Simulation summary

r2SCAN gives Ta2ON2 in Pbca a calculated least direct gap of 0.93 eV. r2SCAN+rVV10 predicts that monoclinic Tm2GeTe4 in P2/c (remark: 4f levels left out) has a calculated least direct gap of 1.21 eV. r2SCAN+rVV10 gives Ag2InSbO6 in P2/m a calculated least direct gap of 0.52 eV. r2SCAN+rVV10 predicts that trigonal TaSc2FeS6 in P-31m has a calculated least direct gap of 0.12 eV. r2SCAN+U gives tetragonal LiFeO4 in P4_2/n a calculated least direct gap of 2.16 eV. r2SCAN+U gives tetragonal Cr2GeO5 in I4_1/amd a calculated least direct gap of 3.16 eV. r2SCAN predicts that orthorhombic Zn2Mg2SiN4 in Pbca has a calculated least direct gap of 1.35 eV. r2SCAN+rVV10 gives monoclinic SnZr2O6 in Pc a calculated least direct gap of 2.78 eV. r2SCAN+rVV10 predicts that monoclinic GaZnSe2 in Pm has a calculated least direct gap of 0.95 eV. r2SCAN+U gives orthorhombic GeV2O5 in Fddd a calculated least direct gap of 1.54 eV. r2SCAN predicts that tetragonal MoCu4O5 in I4 has a calculated least direct gap of 1.07 eV. r2SCAN+U predicts that MgNiZrO4 in P4/nmm has a calculated least direct gap of 3.25 eV.